With HSEsol, we obtain for Bi2SSe2 (#62) a theoretical smallest direct gap of 1.585 eV. With DFT-PBEsol, we obtain for Mg incorporated on the vanadium sublattice (Mg_V) (site 1 of 2) in MnV2ZrO6 (#146) (substituted fraction x = 1/8) a total spin moment ms of the cell of 7 Bohr magnetons and a maximum atom-resolved spin moment of 4.028 Bohr magnetons. With DFT-r2SCAN, we obtain for CaAu2In (Fm-3m) an electronic density of states near the Fermi level (within about 0.4 eV) of 0.346 states/eV per atom. Calculations on Ta substituting for Hf (14-fold site) in Hf4O (C2/c) (1 in 24) with optB88-vdW yield an electronic density of states near the Fermi level (within about 0.4 eV) of 0.617 states/eV per atom. Calculations on YAgAl (P31m) with DFT-PBEsol yield an electronic density of states near the Fermi level (within about 0.4 eV) of 0.590 states/eV per atom. Calculations on Sr4Pb4Si3Ge (#6) with MACE-MPA-0 (machine-learned potential) yield an atomic volume of 29.0 Å^3/atom. Calculations on N substituting for C (site 1 of 2) in GeSi11C2 (Cm) (1 in 6) with DFT (LDA) yield an electronic density of states near the Fermi level (within about 0.4 eV) of 0.086 states/eV per atom. With r2SCAN+D3(BJ)-ATM, we obtain for a neutral Se monovacancy (VSe) in InSeS (#14) (24-atom supercell, referenced to the pure elements) a defect formation energy of 1.09 eV. With DFT-r2SCAN, we obtain for a neutral Cu monovacancy (VCu) (4-fold site) in Cu4GaP10 (#160) (30-site supercell) an electronic density of states near the Fermi level (within about 0.4 eV) of 0.420 states/eV per atom. Calculations on vanadium incorporated on the Pt sublattice (site 3 of 3) in a sheet of Pt2S3Se (substituted fraction x = 1/12) with DFT-PBEsol yield a total spin moment ms of the cell of 1 Bohr magnetons and a maximum atom-resolved spin moment of 1.002 Bohr magnetons. Calculations on a (010)-oriented surface of CsPdTe (#12) (9.1 Å thick film) with vdW-DF3-opt1 (remark: doubtful: it includes the strain energy of another functional's geometry) yield a surface energy per unit area of 0.66 J/m². With SG4, we obtain for K2HOBr (P21/m) a theoretical smallest direct gap of 3.644 eV. Calculations on the (110) surface of Pt8Pd (I4/mmm) (5.9 Å film) with DFT-r2SCAN yield a theoretical energy gap of 0.00 eV. With DFT-PBEsol, we obtain for GdAgCu4 (#216) a lattice parameter a of 7.053 angstrom. When it is measured, a = 7.163 Å (AuBe5 type, powder, X-ray diffraction). Calculations on MgZr2In (#123) with MS0 yield an electronic density of states near the Fermi level (within about 0.4 eV) of 0.786 states/eV per atom. With DFT-HSE06, we obtain for Sc3Pd2Zn7 (#12) an electronic density of states near the Fermi level (within about 0.4 eV) of 0.539 states/eV per atom.